{"compound": "RuY2Ca", "space_group": "P4/mmm", "method": "PET-MAD-S 1.6 (machine-learned potential)", "bulk modulus B [GPa]": 41}
{"compound": "Ru2Al3", "space_group": "I4/mmm", "system": "(110) surface, 6.5 Å film", "method": "optB88-vdW", "workfunction [eV]": 4.76}
{"compound": "AuAl", "space_group": "P4/nmm", "system": "(101) surface, 8.8 Å film", "method": "r2SCAN+SOC", "surface energy γ [J/m²]": 1.18}
{"compound": "AgPd2Sb(110) surface", "space_group": "Fm-3m", "system": "4.6 Å thick", "method": "mBEEF", "electronic DOS in a window of about ±0.2 eV centered on the Fermi energy [states/eV per atom]": 0.458}
{"compound": "Mg3Te2Se", "space_group": "Immm", "method": "HSE", "V/N [Å³ per atom]": 24.2}
{"compound": "In7GaSe5S3", "space_group": "P3m1", "system": "Cl substituting for S (site 3 of 3), 1 in 12", "method": "r2SCAN+D3(BJ)", "remark": "doubtful: the moment doesn't fit the electron count, so bands are partly filled on this k-mesh", "total magnetization of the cell [Bohr magnetons]": 0.556, "maximum site-projected spin moment [Bohr magnetons]": 0.061}
{"compound": "calcium peroxide(100) surface", "space_group": "Pna2_1", "system": "7.0 Å thick", "method": "HSE", "E_vac − E_CBM [eV]": 1.23}
{"compound": "RbFr2Sb(0001) surface", "space_group": "P6_3/mmc", "system": "18.0 Å thick", "method": "HISS", "calculated electronic band gap [eV]": 0.51}